Simulation summary

With harmonic transition-state theory on r²SCAN+rVV10//rev-vdW-DF2, we obtain for the fragmentation of adsorbed SiHCH$_{3}$ into CH$_{3}$ and SiH adspecies on Si-terminated TaSi$_{2}$(10$\bar{1}$2) (remark: the same calculation in rev-vdW-DF2 missed its lab check on barriers; the surface itself rearranges) a log10 of the forward rate constant in s⁻¹ at 200 °C of -2.2, a log10 of the forward rate constant in s⁻¹ at 300 °C of 0.3 and a log10 of the forward rate constant in s⁻¹ at 400 °C of 2.1. With hybrid DFT (HSE06), we obtain for a nitrogen vacancy in beta-Si$_{3}$N$_{4}$ [P6$_{3}$/m, No. 176] (charge -2, spin 1/2, on the N site with 3 Si at a mean 1.74 Å, about Cs symmetry, nucleus: Si with 4 N at 1.71 to 1.75 Å, 5.19 Å from the atom with the most spin, mean of 2 alike) (remark: the isotropic part lacks core polarization) an isotropic ²⁹Si hyperfine parameter A$_{iso}$ of -56.0 MHz and an A$_{dip}$(²⁹Si) (A∥ = A$_{iso}$ + 2A_dip) of -2.60 MHz. With DFT (PBEsol), we obtain for atomic C_ads on the (0001) face of Ru [P6$_{3}$/mmc, No. 194] (close-packed type A step with a fourfold microfacet, unreconstructed (01$\bar{1}$9) vicinal slab, step types alternating between A and B, terraces of mean width 10.5 Å, 8.1 Å of step length per C atom, step-bound C forming bonds to Ru atoms, 2 at the step's upper edge and 2 at its foot) a vertical distance above the unrelaxed step edge of -0.64 Å, a lateral distance from the unrelaxed step edge (positive towards the lower terrace) of 1.17 Å and a nearest C–Ru separation of 2.00 Å. Calculations on C$_{2}$H$_{4}$* -> CH$_{2}$CH* + H* on γ-TiAl(110) with Al termination with RPBE//rev-vdW-DF2 yield a TS energy vs. gas-phase reactant of 0.97 eV. With B2GP-PLYP-D3(BJ)//ωB97X-D3(BJ), we obtain for the reaction VO(NH$_{2}$)$_{2}$(g) + e⁻ → VO(NH$_{2}$)⁻(g) + NH$_{2}$(g) (remark: not checked against measurements) a thermochemical threshold E$_{th}$(0 K) of 3.09 eV. With r²SCAN+rVV10, we obtain for aniline adsorbed on bare RuAl(110) (coverage 1.00 × 10¹⁴ cm⁻², molecular state) (remark: this method missed its lab check) a ΔE$_{ads}$ (negative means binding) of -2.38 eV. Calculations on HfCl4 adsorbed on a full inhibitor layer of aniline (bound by aniline → C6H6N* + ½ H2; 4.3 per nm²) on bare NiAl(110) (0.92 nm² cell, gas at 10 Pa) with transition-state theory on rev-vdW-DF2//r²SCAN+rVV10 (remark: not checked against measurements; with estimated vibrations) yield a log10 of the fractional coverage of physisorbed or chemisorbed intact molecules in equilibrium with the gas at 250 °C, not counting reactions of -10.5. With LAK on r²SCAN geometries, we obtain for an O atom (bonded to 3 In and 1 Ga; 2.97 Å from the defect) at an O vacancy (charge 0; the missing O was bonded to 3 In and 1 Zn; nearest metals In at 1.3 Å, In at 2.1 Å, Zn at 2.2 Å, In at 2.9 Å and Ga at 3.0 Å) in amorphous InGaZnO4 (remark: such values missed their lab check; a learned potential made the glass) a ¹⁷O NMR quadrupolar coupling parameter C_Q of 3.01 MHz.